Task: estimate the r2SCAN result for Ca2P2S6 in P21/c.
Answer: volume per atom 22.2 Å3/atom

Task: estimate the r2SCAN+U result for KVTeO6 in Ima2.
Answer: volume per atom 14.5 Å3/atom